At the PBE level, orthorhombic FeCu3Al2 in Pnma, #62 shows a heat of formation of -0.1 eV/atom.
According to LDA, cubic strontium hafnium selenide in Pm-3m, #221 has a heat of formation of -1.5 eV/atom.
At the rev-vdW-DF2 level, rhombohedral Si2C3 in R3m, #160 shows a heat of formation of 0.4 eV/atom.
According to PW91, tetragonal Sn2CdZnO4 in P4/mmm, #123 (remark: doubtful: it includes the strain energy of another functional's geometry) has a heat of formation of -0.9 eV/atom.
At the SevenNet-0 (machine-learned potential) level, orthorhombic Hf2SnSe6 in Immm, #71 (remark: doubtful: it relaxed to a cell whose proportions differ from the given one's by over 8%) shows a heat of formation of -0.9 eV/atom.
At the LDA level, MoAsF in P-6m2 (remark: doubtful: it includes the strain energy of another functional's geometry) shows a heat of formation of -0.8 eV/atom.
At the r2SCAN level, orthorhombic IrC in Pnma, #62 shows a heat of formation of 0.8 eV/atom.
At the PBE level, orthorhombic Ti2CuAl in Pmmm, #47 (remark: doubtful: it includes the strain energy of another functional's geometry) shows a heat of formation of -0.2 eV/atom.
At the PBE level, orthorhombic SnCoH3 in Cmcm, #63 shows a heat of formation of 0.2 eV/atom.
At the PBE+D3(BJ) level, trigonal HfMoS3Te in P3m1, #156 shows a heat of formation of -0.9 eV/atom.
According to MACE-MPA-0 (machine-learned potential), hexagonal ordered Ir2Ge0.5Si0.5 in P-6m2, #187 has a heat of formation of -0.1 eV/atom.
At the PBEsol level, monoclinic AsB3O6 in C2, #5 shows a heat of formation of -2.2 eV/atom.
At the LDA level, tetragonal Ta3Ag3Sn2 in P4mm, #99 shows a heat of formation of 0.1 eV/atom.
At the PBEsol level, Mg2CdZnO4 in C2/m shows a heat of formation of -1.9 eV/atom.
At the PBE+D3(BJ) level, trigonal WSTe in P-3m1, #164 shows a heat of formation of -0.5 eV/atom.
At the MACE-MPA-0 (machine-learned potential) level, Sr2GaSbO6 in P4/mcc shows a heat of formation of -2.3 eV/atom.
According to PBEsol, orthorhombic TaSi5Ge6 in Pmm2, #25 has a heat of formation of 0.3 eV/atom.
At the PBEsol level, K2TaNbO6 in P4mm shows a heat of formation of -2.7 eV/atom.
According to PBEsol+D3(BJ), cubic ordered GaSb0.25As0.75 in P-43m, #215 has a heat of formation of -0.2 eV/atom.
At the PET-MAD-S 1.6 (machine-learned potential) level, a free-standing 2D crystal of GeSb2SeTe3 shows a heat of formation of -0.1 eV/atom.
According to PET-MAD-S 1.6 (machine-learned potential), NaCl-type zinc telluride has a heat of formation of -0.3 eV/atom. In experiments on ZnTe (F-43m), the formation enthalpy is -30 kcal/mol (298 K).
At the PBE level, orthorhombic CdZnSnO4 in Pmma, #51 shows a heat of formation of -1.4 eV/atom.
According to PBEsol, hexagonal Pd2CuSn in P-6m2, #187 has a heat of formation of -0.1 eV/atom.
According to PET-MAD-S 1.6 (machine-learned potential), CuPt-ordered InAs0.5Sb0.5 in R3m, #160 has a heat of formation of -0.3 eV/atom.